First-principles data

Formula & Space group & System & Functional & Remark & Result \\
\hline
orthorhombic hafnium disilicide & Cmcm & (010) cleavage, C49 structure, axes c < a < b, cut between atomic planes 1.55 Å apart, with Si outermost on both sides & r2SCAN & - & rigid-body separation energy E_sep at a crack opening of 0.15 Å 0.110 J m-2; rigid-body separation energy E_sep at a crack opening of 0.3 Å 0.392 J m-2; rigid-body separation energy E_sep at a crack opening of 0.45 Å 0.776 J m-2; rigid-body separation energy E_sep at a crack opening of 0.6 Å 1.201 J m-2; rigid-body separation energy E_sep at a crack opening of 0.8 Å 1.765 J m-2; rigid-body separation energy E_sep at a crack opening of 1.05 Å 2.373 J m-2 \\
hexagonal cobalt metal & P63/mmc & cleavage along a (0001) plane doped with Se at Co sites, 4.78 Se per nm² or 1 per 4 primitive cells of the plane, neutral cell, cut between atomic planes 1.98 Å apart & PBEsol & - & rigid-body separation energy E_sep at a crack opening of 2.2 Å 3.512 J m-2; unrelaxed cleavage energy at full separation 3.780 J m-2 \\
cubic copper & Fm-3m & cleavage along a (100) plane doped with Sn at Cu sites, 3.92 Sn per nm² or 1 per 4 primitive cells of the plane, neutral cell, cut between atomic planes 1.79 Å apart & r2SCAN & - & rigid-body separation energy E_sep at a crack opening of 0.25 Å 0.242 J m-2; rigid-body separation energy E_sep at a crack opening of 0.45 Å 0.594 J m-2; rigid-body separation energy E_sep at a crack opening of 0.52 Å 0.728 J m-2; rigid-body separation energy E_sep at a crack opening of 0.65 Å 0.976 J m-2; rigid-body separation energy E_sep at a crack opening of 0.9 Å 1.416 J m-2; rigid-body separation energy E_sep at a crack opening of 1.4 Å 2.051 J m-2 \\
TiSi2 & Fddd & cleavage on the (010) plane, C54 structure, axes b < a < c, cut between atomic planes 1.20 Å apart, with Ti and Si outermost on both sides & r2SCAN & - & rigid-body separation energy E_sep at a crack opening of 0.15 Å 0.128 J m-2; rigid-body separation energy E_sep at a crack opening of 0.3 Å 0.450 J m-2; rigid-body separation energy E_sep at a crack opening of 0.45 Å 0.881 J m-2; rigid-body separation energy E_sep at a crack opening of 0.6 Å 1.362 J m-2; rigid-body separation energy E_sep at a crack opening of 0.8 Å 2.010 J m-2; rigid-body separation energy E_sep at a crack opening of 1.05 Å 2.740 J m-2 \\
cubic ruthenium metal & Fm-3m & (100) cleavage, cut between atomic planes 1.89 Å apart & r2SCAN & r2SCAN probably overstates the clean faces' magnetism & rigid-body separation energy E_sep at a crack opening of 0.15 Å 0.170 J m-2; rigid-body separation energy E_sep at a crack opening of 0.3 Å 0.601 J m-2; rigid-body separation energy E_sep at a crack opening of 0.45 Å 1.183 J m-2; rigid-body separation energy E_sep at a crack opening of 0.6 Å 1.826 J m-2; rigid-body separation energy E_sep at a crack opening of 0.8 Å 2.681 J m-2; rigid-body separation energy E_sep at a crack opening of 1.05 Å 3.654 J m-2 \\
hexagonal aluminium nitride & P63mc & cleavage along a (10-10) plane doped with Sc at Al sites, wurtzite structure, 1.62 Sc per nm² or 1 per 4 primitive cells of the plane, neutral cell, cut between atomic planes 1.79 Å apart, with Al and N outermost on both sides & r2SCAN & - & rigid-body separation energy E_sep at a crack opening of 0.25 Å 0.553 J m-2; rigid-body separation energy E_sep at a crack opening of 0.45 Å 1.361 J m-2; rigid-body separation energy E_sep at a crack opening of 0.65 Å 2.197 J m-2; rigid-body separation energy E_sep at a crack opening of 0.9 Å 3.122 J m-2; rigid-body separation energy E_sep at a crack opening of 1.4 Å 4.416 J m-2; rigid-body separation energy E_sep at a crack opening of 2.2 Å 5.332 J m-2 \\
cubic aluminium & Fm-3m & cleavage fracture along a (111) sheet of F_i defects, 3.63 F per nm² or 1 per 4 primitive cells of the plane, neutral cell, cut between atomic planes 2.30 Å apart & r2SCAN & - & rigid-body separation energy E_sep at a crack opening of 0.25 Å 0.063 J m-2; rigid-body separation energy E_sep at a crack opening of 0.45 Å 0.165 J m-2; rigid-body separation energy E_sep at a crack opening of 0.5 Å 0.192 J m-2; rigid-body separation energy E_sep at a crack opening of 0.65 Å 0.273 J m-2; rigid-body separation energy E_sep at a crack opening of 0.9 Å 0.402 J m-2; rigid-body separation energy E_sep at a crack opening of 1.4 Å 0.618 J m-2 \\
hexagonal titanium & P63/mmc & (0001) cleavage, cut between atomic planes 2.32 Å apart & r2SCAN & in r2SCAN the structure is unstable, or nearly so, even before it's strained; r2SCAN probably overstates the clean faces' magnetism & rigid-body separation energy E_sep at a crack opening of 0.15 Å 0.064 J m-2; rigid-body separation energy E_sep at a crack opening of 0.3 Å 0.234 J m-2; rigid-body separation energy E_sep at a crack opening of 0.45 Å 0.483 J m-2; rigid-body separation energy E_sep at a crack opening of 0.6 Å 0.786 J m-2; rigid-body separation energy E_sep at a crack opening of 0.8 Å 1.239 J m-2; rigid-body separation energy E_sep at a crack opening of 0.95 Å 1.595 J m-2 \\